inverse perovskite Ti$_3$InN (+1% biaxial strain in the (001) plane) was studied in r2SCAN (remark: doubtful), where its lowest optical phonon at the zone centre (negative if imaginary) equals 151.8 cm⁻¹. Sc$_4$HfTiIn$_6$ (I4/mmm) (+0.75% biaxial strain in the (001) plane) was studied in PBEsol, where its lowest optical phonon at the zone centre (negative if imaginary) equals 68.35 cm⁻¹.